Computed values

Compound & Space group & Theory & Result \\
\hline
NiAs-type iron mononitride & - & r2SCAN meta-GGA & mean Bader basin volume (Fe) 7.5 Å³; mean Bader basin volume (N) 9.8 Å³ \\
Sr4InP & P4/mmm & r2SCAN meta-GGA & mean Bader basin volume (Sr) 25.3 Å³; mean Bader basin volume (In) 75.5 Å³; mean Bader basin volume (P) 52.8 Å³ \\
Nb4SnB3 & P63/mmc & r2SCAN meta-GGA & mean Bader basin volume (Nb) 13.4 Å³; mean Bader basin volume (Sn) 24.0 Å³; mean Bader basin volume (B) 12.3 Å³ \\
TlAuSnS3 & P21/m & r²SCAN+rVV10 & mean Bader basin volume (Tl) 29.7 Å³; mean Bader basin volume (Au) 23.5 Å³; mean Bader basin volume (Sn) 14.9 Å³; mean Bader basin volume (S) 26.9 Å³ \\
Sr6PoSe5 & C2/m & r²SCAN+rVV10 & mean Bader basin volume (Sr) 19.9 Å³; mean Bader basin volume (Po) 51.8 Å³; mean Bader basin volume (Se) 42.3 Å³ \\
YNiZn2 & Cmcm & r2SCAN meta-GGA & mean Bader basin volume (Y) 15.6 Å³; mean Bader basin volume (Ni) 16.4 Å³; mean Bader basin volume (Zn) 17.5 Å³ \\
Ba3Sn4P6 & P21/m & r²SCAN+rVV10 & mean Bader basin volume (Ba) 28.4 Å³; mean Bader basin volume (Sn) 23.6 Å³; mean Bader basin volume (P) 32.5 Å³ \\
Sc6CoPt5 & Cmmm & r2SCAN meta-GGA & mean Bader basin volume (Sc) 10.2 Å³; mean Bader basin volume (Co) 18.8 Å³; mean Bader basin volume (Pt) 25.9 Å³ \\
Sr2ZnMoN4 & Pmmn & r2SCAN meta-GGA & mean Bader basin volume (Sr) 17.7 Å³; mean Bader basin volume (Zn) 12.5 Å³; mean Bader basin volume (Mo) 12.0 Å³; mean Bader basin volume (N) 16.5 Å³ \\
Ba3Pd4Zn2 & C2/m & r2SCAN meta-GGA & mean Bader basin volume (Ba) 28.4 Å³; mean Bader basin volume (Pd) 25.5 Å³; mean Bader basin volume (Zn) 19.8 Å³ \\
WMoNiP3 & C2/m & r2SCAN meta-GGA & mean Bader basin volume (W) 13.6 Å³; mean Bader basin volume (Mo) 13.3 Å³; mean Bader basin volume (Ni) 10.1 Å³; mean Bader basin volume (P) 15.7 Å³ \\
Sc2Mo3Si4 & P21/c & r2SCAN meta-GGA & mean Bader basin volume (Sc) 10.7 Å³; mean Bader basin volume (Mo) 16.4 Å³; mean Bader basin volume (Si) 17.4 Å³ \\
C15H18N4 & P-1 & r²SCAN+rVV10 & mean Bader basin volume (C) 9.3 Å³; mean Bader basin volume (H) 6.7 Å³; mean Bader basin volume (N) 13.4 Å³ \\
K10O3Br4 & I4/mmm & r²SCAN+rVV10 & mean Bader basin volume (K) 22.2 Å³; mean Bader basin volume (O) 20.3 Å³; mean Bader basin volume (Br) 49.0 Å³ \\
RbLuO2 & R-3m & r2SCAN meta-GGA & mean Bader basin volume (Rb) 22.0 Å³; mean Bader basin volume (Lu) 12.2 Å³; mean Bader basin volume (O) 15.3 Å³ \\
MnCr2Se3S & Cm & r2SCAN meta-GGA & mean Bader basin volume (Mn) 11.9 Å³; mean Bader basin volume (Cr) 10.4 Å³; mean Bader basin volume (Se) 27.1 Å³; mean Bader basin volume (S) 25.0 Å³ \\